First-principles data

r2SCAN+rVV10 predicts that trisilylamine adsorbed on bare Rh(111) (coverage 1.01 per nm², reacted: split into Si3NH3 (on Rh) and 6 × H (on Rh), 6 Si-H bonds opened) has a shortest Si-Rh bond length between adsorbate and surface of 2.30 Å, a shortest N-Rh bond length between adsorbate and surface of 2.20 Å and a shortest H-Rh bond length between adsorbate and surface of 1.78 Å.